| Crystal | System | Method | Remark | Mean bond distance of NH$_2$ bridging 2 cations on the side with the higher vacuum level [Å] | Mean q$_{Bader}$ of NH$_2$ bound to 2 cations (face with higher E$_{vac}$) [e] | Mean cation–O bond length for 3-coordinate O on the higher-vacuum-level side [Å] | Mean Bader charge on O atoms coordinated to 3 cations on the higher-vacuum-level face [e] | ⟨d(OH–cation)⟩ for OH bound to 1 cation (higher-vacuum-level surface) [Å] | Mean q$_{Bader}$ of OH bound to 1 cation (face with higher E$_{vac}$) [e] |
|---|---|---|---|---|---|---|---|---|---|
| freestanding (011)-oriented monoclinic Hf$_{0.5}$Zr$_{0.5}$O$_2$ (P21/c) thin film with a thickness of 8 cation layers | Hf and Zr in alternate planes, with 1 NH3 taken up on each face per 38 Å² cell | r2SCAN+rVV10 | not checked against measurements; sensitive to the arrangement of H | 2.29 | -0.60 | 2.11 | -1.32 | 1.95 | -0.66 |